crystal & case & method & remark & Zr 3d5/2 BE (vs. E_vac of the adsorbate-free surface, one-point calibration to experiment) [eV] \\
\hline
hydroxylated monoclinic ZrO2(-111) surface (4.5 bridging OH/nm²) & surface Zr atom (bonded to 6 O, and to I of the adsorbate; 1.8 Å below the adsorbate-free surface's top heavy atom; one of 2 alike) beside reacted SiH2I2 (split into SiH2 (on O and Zr), I (on Zr) and I (with no bond to the surface)), adsorption density 0.75 nm⁻² & r²SCAN ΔSCF on r²SCAN+rVV10 geometries & its lab check passed, but had no case like this; its calibration, in a metal, may not carry over; other products may be lower; less sure for a transition metal in a compound & 186.27 \\